We ran AM05 on VCo₂ [Immm] (in the WCo₂ lattice) and found that its calculated VBM–CBM gap is 0.00 eV.

We ran PBEsol on HfIn [P4/nmm] and found that its average DOS within approximately ±0.2 eV of the Fermi level is 0.685 states/eV per atom, its average band velocity magnitude at EF is 4.253 10⁵ m/s, its unscreened plasma energy averaged over polarisation directions is 4.871 eV, its free-carrier plasma energy in the ab plane is 5.361 eV, its mean ρ0 × λ over crystal directions is 12.50 10⁻¹⁶ Ω m² and its (ρλ)_ab is 10.19 10⁻¹⁶ Ω m².

We ran LDA on ordered BiSeI₀.₅Cl₀.₅ [Cm] and found that its hole eff. mass (directional harmonic avg.) is 0.639 m_0 and its energy relative to the composition-weighted average of BiSeI and BiSeCl in their P63mc forms is 8.957 meV atom⁻¹.

When V₇Cr [P4̄m2] is calculated with r2SCAN+rVV10, the volume is 13.1 Å3/atom.

When WMo₂ [Cmmm] is calculated with r2SCAN, the cell length a is 4.465 Å, the b-axis length is 13.39 Å, the c-axis length is 3.156 Å, the mass density is 13.22 g/cm^3 and the average nearest-neighbour interatomic distance is 2.733 Å.

When ordered Sr₀.₅Ca₀.₅WO₄ [I4̄] is calculated with LDA, the relative permittivity εr (electronic contribution, averaged over directions) is 3.720, the long-wavelength refractive index n∞ averaged over polarisation directions is 1.929 and the optical birefringence (extraordinary minus ordinary) is 0.013.

We ran PBEsol on AuCuHgSiS₄ [I4̄] (remark: doubtful: the gap is so narrow that the bands may be crossed or inverted) and found that its calculated VBM–CBM gap is 0.09 eV.

We ran LAK on NiPt [Pm3̄m] and found that its average DOS within approximately ±0.2 eV of the Fermi level is 1.551 states/eV per atom.

When Mg3CdO4 [Cmmm] is calculated with r2SCAN (remark: doubtful), the hole eff. mass (directional harmonic avg.) is 1.376 m_0.

When PbLa₂SnO₆ [R3] is calculated with PBEsol, the lowest optical phonon frequency at Γ (imaginary shown as negative) is 84.15 cm^-1, the relative permittivity εr (electronic contribution, averaged over directions) is 5.229, the long-wavelength refractive index n∞ averaged over polarisation directions is 2.287 and the optical birefringence (extraordinary minus ordinary) is -0.054.

We ran PET-OMAD-S (machine-learned potential) on Rb₂HfIBr₅ [I4mm] and found that its formation energy from the elements is -1.69 eV per atom.

We ran OFR2 on TiNiSi₂ [P4/nmm] and found that its average DOS within approximately ±0.2 eV of the Fermi level is 0.719 states/eV per atom.

We ran PET-OMAD-S (machine-learned potential) on Cs₂ZrBr₃Cl₃ [P1] and found that its bulk modulus is 11 GPa.

When Zr₃MoW₂Si₃ [Amm2] is calculated with r2SCAN+D3(BJ), the average DOS within approximately ±0.2 eV of the Fermi level is 0.947 states/eV per atom.

When Sc₂InN₃ [Immm] ((010) in-plane biaxial strain of -1.6%) is calculated with PBEsol, the total energy per atom referenced to zero strain is 7.860 meV atom⁻¹ and the half-trace of the in-plane stress tensor (compression negative) is -6.807 GPa.

We ran vdW-DF-cx on NaLiCdO₂ [P3m1] and found that its formation energy from the elements is -1.51 eV per atom.

We ran N12 on CsKIn2O2 [Cm] and found that its volume is 25.7 Å3/atom.

We ran PBEsol on AgBC₄N₄ [P4̄3m] ([001] axis strained uniaxially by -1%) and found that its volume is 18.4 Å3/atom.

We ran HSE06 on orthorhombic VIr ([010] axis strained uniaxially by +2.4%) and found that its lowest optical phonon frequency at Γ (imaginary shown as negative) is 125.5 cm^-1.

We ran HSE06 on In₃P₂Sb [P4̄m2] and found that its calculated minimum vertical band gap is 0.518 eV.

We ran r2SCAN on LiAuH₂ [R3̄m] ([112̄0] axis strained uniaxially by -3%) (remark: without LO-TO splitting) and found that its ω_max(Γ) is 2050 cm^-1.

We ran r2SCAN on Zn₂ScAl₃O₈ [R3̄m] (in the Zn₂ScGa₃O₈ lattice) and found that its lowest optical phonon frequency at Γ (imaginary shown as negative) is 155.7 cm^-1.

We ran DD-r2SCANH on Al₂WO₆ [P3̄1m] (under biaxial strain of -3.6% in the (0001) plane, other dimensions fixed) and found that its calculated VBM–CBM gap is 4.89 eV.

When ordered Sr₀.₇₅Ca₀.₂₅Se [Cmmm] is calculated with PET-OMat-S+D3(BJ) (machine-learned potential), the volume is 28.9 Å3/atom.

We ran PET-MAD-S 1.6 (machine-learned potential) on NaLiTe [F4̄3m] and found that its bulk modulus is 23 GPa.

We ran LDA on Al₄N₃P [P4̄3m] ((001) in-plane biaxial strain of +2.25%) and found that its total energy per atom referenced to zero strain is 8.029 meV atom⁻¹ and its half-trace of the in-plane stress tensor (compression negative) is 4.642 GPa.

When HfB [Cmcm] is calculated with HSE06, the calculated VBM–CBM gap is 0.00 eV. When HfB (phase not stated) is measured, the band gap is 0 eV (a metal, no gap).

We ran BEEF-vdW on ZrTiPtSe₆ [P3m1] and found that its volume is 25.6 Å3/atom.

When MgCd₂S₃ [P3̄m1] ((0001) in-plane biaxial strain of -0.5%) is calculated with r2SCAN, the total energy per atom referenced to zero strain is 0.573 meV atom⁻¹ and the half-trace of the in-plane stress tensor (compression negative) is -0.762 GPa.

When Co₂HfV [P4/mmm] is calculated with r2SCAN (remark: doubtful), the energy relative to the composition-weighted average of CoV and CoHf in their Pm3̄m forms is 69.49 meV atom⁻¹.

When Cs₃Au₃P₂ [R3̄m] ([112̄0] axis strained uniaxially by +2.25%) is calculated with DD-PBE0, the calculated VBM–CBM gap is 1.95 eV.

When Zr₃AlC [Pm3̄m] is calculated with PET-OMat-S (machine-learned potential), the volume is 18.5 Å3/atom.